Simulation summary

Q: What does PET-OMat-S (machine-learned potential) give for Ir8Cu (I4/mmm, tetragonal)?
A: The enthalpy of formation is 0.07 eV/atom.